First-principles data

- Ti$_{2}$CoCu [No. 123]: DFT-r2SCAN (remark: doubtful: it includes the strain energy of another functional's geometry) formation energy -0.2 eV/atom
- Tb$_{2}$Fe$_{15}$Ga$_{2}$C$_{3}$ [No. 166]: DFT-PBE volume 12 Å³/atom
- Zn$_{3}$CdS$_{3}$Se [No. 38]: PBE+D3(BJ) (remark: doubtful: it includes the strain energy of another functional's geometry) formation energy -0.7 eV/atom
- B$_{2}$SbAs [No. 115]: PET-OMat-S (machine-learned potential) volume 16 Å³/atom
- OsFeSb$_{3}$As [No. 6], +1.5% uniaxial strain along [010]: DFT-PBEsol lattice constant a 5.713 Å, lattice constant b 3.166 Å, lattice constant c 6.426 Å, density 9.806 g/cm³, mean distance to the nearest neighbour 2.477 Å, shortest distance from As to its first shell of neighbours 2.377 Å
- InGa$_{3}$Al$_{2}$N$_{6}$ [No. 8], +2% uniaxial strain along [100]: MACE-MPA-0 (machine-learned potential) energy relative to the unstrained cell 3.702 meV/atom, uniaxial stress, positive in tension 4.938 GPa
- Pt$_{3}$Rh [No. 65]: PET-OMAD-S (machine-learned potential) formation energy 0.0 eV/atom
- TiSi$_{2}$C$_{3}$ [No. 156]: DFT-r2SCAN density of states within about 0.2 eV of the Fermi level 0.308 states/eV per atom
- Zr$_{2}$Ni$_{8}$AgGa [No. 160]: SevenNet-l3i5 (machine-learned potential) elastic constant C44 42.97 GPa
- InGaSSe [No. 160], +1.5% uniaxial strain along [11-20]: r2SCAN+D3(BJ) lattice constant a 3.808 Å, density 4.801 g/cm³, mean distance to the nearest neighbour 2.489 Å, shortest distance from Ga to its first shell of neighbours 2.470 Å, longest distance from Ga to its first shell of neighbours 2.615 Å, mean transverse strain -0.409 %
- Ba$_{2}$SrHf$_{3}$O$_{9}$ [No. 123]: DFT-PBE (remark: doubtful) formation energy -3.4 eV/atom
- Ni$_{7}$Al$_{2}$Ge$_{2}$ [No. 187]: DFT-r2SCAN (remark: doubtful: it includes the strain energy of another functional's geometry) formation energy -0.4 eV/atom
- ordered TiSi$_{0.5}$Ge$_{1.5}$ [No. 21], +1% biaxial strain in the (001) plane: DFT-PBEsol longest distance from Ge to its first shell of neighbours 3.311 Å, strain normal to the (001) plane -0.365 %
- SrGa$_{2}$In$_{2}$ [No. 44]: DFT-PBE lattice constant a 4.593 Å, lattice constant b 4.892 Å, lattice constant c 11.63 Å, density 5.803 g/cm³, mean distance to the nearest neighbour 2.890 Å, shortest distance from In to its first shell of neighbours 2.690 Å
- β-trisilicon tetranitride [No. 176]: DFT-PBE lowest optical phonon at the zone centre (negative if imaginary) 176.8 cm⁻¹
- Mg$_{2}$H$_{2}$GeO$_{5}$ [No. 44], +3% shear strain between [010] and [001]: DFT-PBEsol electron effective mass 0.44 m_e
- ordered In$_{0.6}$Ga$_{0.4}$P [No. 119], -1.2% uniaxial strain along [100]: HSE03 computed band gap 1.3 eV
- tetragonal perovskite strontium hafnium oxide: DFT-PBE lattice constant a 5.779 Å, lattice constant c 8.325 Å, density 7.504 g/cm³, mean distance to the nearest neighbour 2.194 Å, shortest distance from O to its first shell of neighbours 2.081 Å, longest distance from O to its first shell of neighbours 2.087 Å [lab value: SrHfO3 (orthorhombic perovskite, Pnma): density 7.6 g/cm³]
- CoPt$_{2}$NiAl$_{4}$ [No. 107], +1% biaxial strain in the (001) plane: DFT-PBEsol lattice constant a 4.072 Å, lattice constant c 12.65 Å, density 9.746 g/cm³, mean distance to the nearest neighbour 2.514 Å, shortest distance from Al to its first shell of neighbours 2.486 Å, longest distance from Al to its first shell of neighbours 3.191 Å
- AuInSn2 [P4mm], +1.5% biaxial strain in the (001) plane, other dimensions held: DFT-PBEsol mean distance to the nearest neighbour 3.067 Å, shortest distance from Au to its first shell of neighbours 2.980 Å, longest distance from Au to its first shell of neighbours 3.438 Å
- Pb2SSe2Sn2Te [P4/mmm, #123], -0.75% biaxial strain in the (100) plane: DFT-PBEsol volume 28 Å³/atom
- ordered Ge$_{0.25}$Si$_{0.75}$O$_{2}$ [No. 5], +2% biaxial strain in the (100) plane: rigid-ion Morse (force field) volume 15 Å³/atom
- ordered W$_{0.875}$Mo$_{0.125}$ [No. 12]: SevenNet-0 (machine-learned potential) formation energy 0.0 eV/atom
- CoPtNi$_{2}$Al$_{4}$ [No. 139], -0.5% biaxial strain in the (001) plane: SevenNet-l3i5 (machine-learned potential) volume 13 Å³/atom
- LaYIn$_{2}$O$_{6}$ [No. 156]: HSE06@PBE computed smallest direct gap 2.877 eV
- GaAl$_{2}$As$_{3}$ [No. 119]: PET-MAD-S 1.6 (machine-learned potential) shear modulus (Hill average) 39.85 GPa, Young's modulus (Hill average) 99.70 GPa, Poisson's ratio (Hill average) 0.251, Vickers hardness (empirical estimate) 6.017 GPa, longitudinal speed of sound in a polycrystal 5.335 km/s, transverse speed of sound in a polycrystal 3.076 km/s
- ZnSnSe$_{2}$ [No. 74]: optB88-vdW volume 28 Å³/atom
- WCrO$_{4}$ [No. 65]: DFT-PBEsol (remark: doubtful: the cell's symmetry or starting geometry may have kept it from a lower structure) density of states within about 0.4 eV of the Fermi level 0.195 states/eV per atom, largest spin moment on one atom 2.593 μB
- carborundum [No. 187]: PET-MAD-S 1.6 (machine-learned potential) energy relative to the zinc blende structure 1415 meV/atom
- h-boron nitride [No. 194], +3% uniaxial strain along [1-100], other dimensions held: DFT-HSE06 computed band gap 4.6 eV [lab value: unstrained BN (hexagonal, P63/mmc): band gap 5.8 eV (298 K)]
- GeSi$_{13}$ [No. 8], -1.5% biaxial strain in the (001) plane: Tersoff (force field) energy relative to the unstrained cell 4.842 meV/atom, mean in-plane stress, positive in tension -2.593 GPa
- Zr$_{3}$GeO$_{8}$ [No. 121], -1.6% biaxial strain in the (001) plane: PW91 computed band gap 4.2 eV